compound; symmetry; system; theory; remark; result
Rh2NiGe; Fm-3m; -; HISS; doubtful: the cells may be in different spin or electronic states, so their differences needn't come from the stated change; "DOS within ~0.2 eV of EF 0.912 states/eV per atom; spin polarisation in the vicinity of the Fermi level -85.50 %; highest spin moment of any atom 1.085 μ_B"
PdPtZrSc; -; (110)-oriented film, about 9 Å thick, with Cu for the outermost Pd; DFT-PBEsol; -; DOS within ~0.2 eV of EF 0.895 states/eV per atom
Zr8La(001) surface; I4/mmm, tetragonal; 4.5 Å film; TASK; doubtful; DOS within ~0.2 eV of EF 0.984 states/eV per atom
Al2InZn2(100) surface; I4/mmm, tetragonal; 9.9 Å film; DFT (LDA); doubtful; DOS within ~0.2 eV of EF 0.424 states/eV per atom
ZnAgPdBa; -; (11-20)-oriented film, about 9 Å thick, with Au for the outermost Ag; hybrid DFT (HSE06); -; DOS within ~0.2 eV of EF 0.320 states/eV per atom
Y3C; R-3m, rhombohedral; -; r2SCAN+SOC; -; "DOS within ~0.2 eV of EF 1.099 states/eV per atom; mean magnitude of the group velocity on the Fermi surface 1.782 10⁵ m/s"
AlZnSrBa(11-20) surface; R3m, rhombohedral; 8.9 Å film; HSE12; -; DOS within ~0.2 eV of EF 0.772 states/eV per atom
BiPd2Ca2; P4/mbm, tetragonal; -; v2-sregTM; -; DOS within ~0.2 eV of EF 0.425 states/eV per atom
VSnSe4; C2/m; sheet, 1 layer; EV93; -; "DOS within ~0.2 eV of EF 0.372 states/eV per atom; spin polarisation in the vicinity of the Fermi level 73.90 %; highest spin moment of any atom 1.281 μ_B"
Sc5GeSe5(100) surface; C2/m, monoclinic; 11.4 Å film; DFT (r2SCAN); -; DOS within ~0.2 eV of EF 0.350 states/eV per atom
SnVS2Se2; P2/m, monoclinic; atomically thin sheet, 2 layers; vdW-DF-C09; doubtful: the cells may differ in a second way, such as a distortion that only some of them made, so their differences needn't come from the stated change; "DOS within ~0.2 eV of EF 0.517 states/eV per atom; spin polarisation in the vicinity of the Fermi level 37.66 %; highest spin moment of any atom 0.748 μ_B"
CrMn3Te8; R-3m; sheet, 2 layers; rVV10; -; "DOS within ~0.2 eV of EF 0.393 states/eV per atom; spin polarisation in the vicinity of the Fermi level 24.59 %; highest spin moment of any atom 3.110 μ_B"
inverse Heusler GaFeMn2(110) surface; F-43m, cubic; 4.0 Å film; DFT (r2SCAN); -; "DOS within ~0.2 eV of EF 0.665 states/eV per atom; spin polarisation in the vicinity of the Fermi level -21.19 %; highest spin moment of any atom 3.659 μ_B"
AmCl3; P63/m, hexagonal; -; DFT-PBEsol; doubtful; "DOS within ~0.2 eV of EF 1.858 states/eV per atom; spin polarisation in the vicinity of the Fermi level 100 %"
Sn2Pd13(010) surface; P-1, triclinic; 11.9 Å film; DFT (r2SCAN); -; DOS within ~0.2 eV of EF 0.992 states/eV per atom
TiRuAgAl; I-4m2; (100) surface, 7.5 Å film; hybrid DFT (HSE06); -; DOS within ~0.2 eV of EF 0.386 states/eV per atom